First-principles data

the gas-phase dissociation Mo(NtBu)2H2⁻ → Mo(NtBu)H2⁻ + NtBu by ωB97M-V//ωB97X-D3(BJ) (remark: not checked against measurements; the double hybrid and the other functionals disagree) → dissociation energy at 0 K 5.21 eV
gas-phase dissociation CuF(dmap)⁻ → CuF⁻ + dmap, dmap: 1-dimethylamino-2-propoxo by ωB97M-V//ωB97X-D3(BJ) (remark: not checked against measurements) → dissociation energy at 0 K 4.02 eV
gas-phase dissociation P2⁻ → P⁻ + P, parent molecule: diphosphorus by ωB97M-V//ωB97X-D3(BJ) (remark: not checked against measurements) → dissociation energy at 0 K 4.86 eV
gas-phase dissociation HfCl3(Me-amd)⁺ → HfCl3⁺ + Me-amd, Me-amd: N,N'-dimethylacetamidinato by ωB97M-V//ωB97X-D3(BJ) (remark: not checked against measurements) → dissociation energy at 0 K 4.69 eV
gas-phase fragmentation of the Sb(SiH3)3⁻ anion to Sb(SiH3)2⁻ and neutral SiH3 by ωB97M-V//ωB97X-D3(BJ) (remark: not checked against measurements) → dissociation energy at 0 K 0.75 eV
gas-phase dissociation Hf(MeCp)2Me⁺ → Hf(MeCp)Me⁺ + MeCp by ωB97M-V//ωB97X-D3(BJ) (remark: not checked against measurements) → dissociation energy at 0 K 5.24 eV
the gas-phase dissociation BHCl2⁺ → BCl2⁺ + H by ωB97M-V//ωB97X-D3(BJ) (remark: not checked against measurements) → dissociation energy at 0 K 0.41 eV
gas-phase dissociation SiCl3(OSiMe3)⁺ → SiCl3 + OSiMe3⁺ (rearranged) by ωB97M-V//ωB97X-D3(BJ) (remark: not checked against measurements) → dissociation energy at 0 K 2.26 eV
gas-phase dissociation Ru(CO)3(tBu-dad)⁺ → Ru(CO)3⁺ + tBu-dad, tBu-dad: 1,4-di-tert-butyl-1,4-diazabutadiene by ωB97M-V//ωB97X-D3(BJ) (remark: not checked against measurements; far from the other functionals) → dissociation energy at 0 K 3.75 eV
gas-phase dissociation Mo(NtBu)Me2⁺ → MoMe2 + NtBu⁺ (rearranged) by ωB97M-V//ωB97X-D3(BJ) (remark: not checked against measurements) → dissociation energy at 0 K 4.03 eV
gas-phase fragmentation of the TiF2(OH)2⁻ anion to TiF2(OH)⁻ and neutral OH by ωB97M-V//ωB97X-D3(BJ) (remark: not checked against measurements) → dissociation energy at 0 K 4.74 eV
gas-phase dissociation SnMe(NH2)3⁻ → Sn(NH2)3⁻ + CH3 by ωB97M-V//ωB97X-D3(BJ) (remark: not checked against measurements; the ion is at best metastable) → dissociation energy at 0 K 0.62 eV